* (001)-oriented ordered Hf₀.₅Ti₀.₅O₂ surface (#119), outermost layer O, subsurface Hf, from the bulk band edges: r2SCAN ionization energy 6.88 eV